Simulation summary

PBEsol predicts that YTiZr6Cu4 (#107) has a volume of 18.7 Å³ per atom. MACE-MPA-0 (machine-learned potential) predicts that Y12AlSn3 (P4/mmm) (+2.25% shear strain between [110] and [001]) has an energy relative to the unstrained cell of 1.720 meV/atom and a shear stress of 0.860 GPa.